Calculated properties

## AcBiSnO6 [P-31c]
r²SCAN results
number of electrons in occupied 6s states per Bi atom: 1.0
occupied Bi 6s band centre relative to the VBM: -8.18 eV
number of electrons in occupied 6p states per Bi atom: 1.1
occupied Bi 6p band centre relative to the VBM: -3.47 eV
number of electrons in occupied 6d states per Ac atom: 0.9
occupied Ac 6d band centre relative to the VBM: -2.03 eV

## Rb$_{2}$NbI$_{4}$Br$_{2}$ [C2/m]
r2SCAN+rVV10 shifted to the HSE06 gap results
static index of refraction (electronic only): 2.13
ion-clamped dielectric constant: 4.53
589 nm refractive index: 2.34
birefringence Δn at long wavelengths: 0.055
birefringence at 589 nm: 0.130
direct optical absorption onset E$_{onset}$ at 1 μm⁻¹: 2.60 eV

## cesium aluminum telluride (CsAlTe$_{2}$) [C2/c]
r2SCAN+rVV10 shifted to the HSE06 gap results
589 nm index of refraction with vibration direction approximately normal to (100): 2.31
n$_{b}$(589 nm): 2.36
n(589 nm) at 3° from c: 2.45

## Mo$_{2}$Al$_{13}$ intermetallic [P$\bar{1}$]
r²SCAN results
ρλ product along the least favorable axis: 42.7 ×10⁻¹⁶ Ω m²

## barium calcium tin bromide (BaCa$_{2}$SnBr$_{8}$) [P2/m]
r2SCAN+rVV10 shifted to the HSE06 gap results
static index of refraction (electronic only): 1.90
ion-clamped dielectric constant: 3.62
589 nm refractive index: 1.97
birefringence Δn at long wavelengths: 0.020
birefringence at 589 nm: 0.017
Abbe number (ν$_{d}$): 19

## calcium tin selenide (CaSn$_{2}$Se$_{4}$) [Cmcm]
r2SCAN+rVV10 results
closest Sn–Se contact distance: 2.72 Å
closest Ca–Se contact distance: 2.90 Å

## NbIr intermetallic [P2$_{1}$/m]
r²SCAN results
interband ε$_{2}$ averaged over 800–2500 nm: 34

## Ba$_{2}$CuAl intermetallic [R3m]
r2SCAN+rVV10 results
closest Cu–Al contact distance: 2.60 Å
closest Ba–Al contact distance: 3.41 Å
closest Ba–Cu contact distance: 3.41 Å

## lithium thallium silver sulfide (LiTl$_{2}$AgS$_{4}$) [I$\bar{4}$]
r2SCAN+rVV10 shifted to the HSE06 gap results
n(E ⊥ c) at 589 nm: 2.99
index of refraction for c-polarized light (589 nm): 2.96

## lithium vanadium oxide (Li$_{3}$V$_{5}$O$_{8}$) [C2/m]
r2SCAN+U results
density-of-states mass of conduction electrons: 2.2 m_e
300 K effective density of conduction-band states N$_{C}$: 8.3e+19 per cm³
spacing of the two lowest conduction bands in the spin channel of the CBM: 0.49 eV
energy separation to the opposite-spin conduction band minimum: 0.09 eV
hole effective mass: 2.9 m_e
density of states effective mass of holes: 6.6 m_e

## Ba8AgIn2 [C2/m]
r²SCAN results
max. atomic-sphere spin moment m$_{s}$: 0.06 Bohr magnetons

## PtC10N2H10Cl2 [P-1]
HSE results
theoretical band gap: 3.6 eV

## thorium rhodium silicide (ThRh$_{2}$Si$_{2}$) [I4/mmm]
r²SCAN results
Drude plasma energy ħΩ_p: 4.14 eV
root-mean-square Fermi velocity: 4.51 ×10⁵ m/s
interconnect figure of merit ρλ: 14.2 ×10⁻¹⁶ Ω m²
minimum plasma frequency: 3.58 eV
Drude plasma energy (maximum over directions): 5.07 eV
ρλ product along the best axis: 10.6 ×10⁻¹⁶ Ω m²

## Cs2Rb4Be2O5 [C2/m]
HSE results
theoretical minimum direct energy gap: 3.79 eV
bandgap calculated with spin–orbit coupling (SOC): 3.79 eV

## Ni$_{6}$Pt$_{5}$Ga intermetallic [Immm]
r²SCAN results
number of electrons in occupied 4p states per Ga atom: 2.5
E$_{F}$-referenced center of mass of the occupied Ga 4p partial DOS: -4.52 eV

## Y2MgHfN [P4/mmm]
r²SCAN results
interband ε$_{2}$ averaged over 800–2500 nm: 14

## scandium iridium arsenide (Sc$_{6}$IrAs$_{2}$) [P$\bar{6}$2m]
r²SCAN results
imaginary part of the dielectric constant due to interband transitions at 3 eV: 9.1
imaginary part of the dielectric constant due to interband transitions at 5 eV: 8.3

## Sc$_{11}$Fe$_{4}$ intermetallic [Fm$\bar{3}$m]
r²SCAN results
net magnetic moment μ: 0.1 μB per atom

## iron platinum gallium oxide (FePtGaO$_{6}$) [P$\bar{3}$1c]
r2SCAN+U results
shear modulus: 82.9 GPa
Young's modulus E: 216 GPa
Poisson's ratio ν: 0.30
crystal density: 7.39 g/cm³
modulus of hydrostatic compression: 178 GPa
universal elastic anisotropy index: 0.33

## CaLaMgZn intermetallic [F$\bar{4}$3m]
r²SCAN results
Ca 3d projected DOS at the Fermi level (states/eV per Ca atom): 0.58
La 5d projected DOS at the Fermi level (states/eV per La atom): 1.42
La 4f projected DOS at the Fermi level (states/eV per La atom): 0.19
Zn 3d projected DOS at the Fermi level (states/eV per Zn atom): 0.010

## C$_{18}$H$_{20}$Cd$_{2}$N$_{10}$O$_{12}$ [P$\bar{1}$]
r2SCAN+rVV10 results
Pugh ratio (K/G): 2.65
longitudinal wave velocity: 4.39 km s⁻¹
transverse speed of sound: 2.20 km s⁻¹
average sound velocity: 2.47 km s⁻¹
characteristic Debye temperature Θ: 348 K
minimum lattice thermal conductivity: 1.1 W m⁻¹ K⁻¹

## C13H9AgN4O3 [Cc]
r2SCAN+rVV10 results
number of electrons in occupied 2p states per N atom: 3.0
occupied N 2p band centre relative to the VBM: -5.37 eV
number of electrons in occupied 1s states per H atom: 0.7
occupied H 1s band centre relative to the VBM: -6.19 eV

## HfTa$_{4}$Fe$_{5}$ intermetallic [P4/mmm]
r²SCAN results
unscreened free-carrier plasma energy ħω_p: 4.56 eV
lowest principal unscreened plasma frequency: 4.30 eV
lowest volume plasmon energy E$_{p}$: 20.67 eV
solar absorptance at zero transmittance: 44 %
visible transmittance T$_{vis}$ at a film thickness of 10 nm: 18 %
spectral width of the hyperbolic regime: 0.00 eV

## BiScSe3 [R3m]
r2SCAN+rVV10 shifted to the HSE06 gap results
static index of refraction (electronic only): 3.36
ion-clamped dielectric constant: 11.3
589 nm refractive index: 4.19
birefringence Δn at long wavelengths: 0.128
birefringence at 589 nm: 0.372
direct optical absorption onset E$_{onset}$ at 1 μm⁻¹: 1.75 eV

## C$_{10}$H$_{9}$ClN$_{4}$OS [P$\bar{1}$]
HSE results
theoretical minimum direct energy gap: 3.76 eV
bandgap calculated with spin–orbit coupling (SOC): 3.74 eV

## C$_{5}$H$_{7}$BClNO$_{2}$ [Pc]
r2SCAN+rVV10 results
elastic stiffness constant C$_{11}$: 31.3 GPa
elastic stiffness constant C$_{12}$: 18.1 GPa
elastic stiffness constant C$_{13}$: 12.6 GPa
elastic stiffness constant C$_{22}$: 29.4 GPa
elastic stiffness constant C$_{23}$: 6.3 GPa
elastic stiffness constant C$_{33}$: 24.6 GPa

## thallium samarium actinium selenide (Tl$_{3}$SmAc$_{2}$Se$_{6}$) [C2/m]
HSE results
remark: 4f levels left out
theoretical band gap: 2.1 eV

## sodium calcium manganese oxide (NaCaMnO$_{4}$) [Cmcm]
r2SCAN+U results
hole mass along the a-axis: 4.2 m_e
m$_{h}$* (∥ b): 19 m_e

## ScPd9Te2 [P4/mmm]
r²SCAN results
imaginary part of the dielectric constant due to interband transitions at 0.5 eV: 78
imaginary part of the dielectric constant due to interband transitions at 0.75 eV: 45
imaginary part of the dielectric constant due to interband transitions at 1 eV: 28
imaginary part of the dielectric constant due to interband transitions at 1.25 eV: 25
imaginary part of the dielectric constant due to interband transitions at 1.5 eV: 23
imaginary part of the dielectric constant due to interband transitions at 2 eV: 25

## Fe6GeSi [P4/mmm]
r2SCAN + spin-orbit coupling results
MAE/V: 0.031 MJ/m³
magneto-crystalline anisotropy energy E$_{MCA}$: 0.0031 meV per magnetic atom
spin magnetization μ₀M: 1.88 T

## yttrium germanide (Y$_{3}$Ge$_{4}$) [Cmcm]
r²SCAN results
avg. Bader charge (Y): 1.61 e
avg. Bader charge (Ge): -1.21 e

## cesium europium mercury selenide (CsEuHgSe$_{3}$) [Cmcm]
r2SCAN+rVV10 results
closest Hg–Se contact distance: 2.60 Å
closest Eu–Se contact distance: 2.96 Å
closest Cs–Se contact distance: 3.58 Å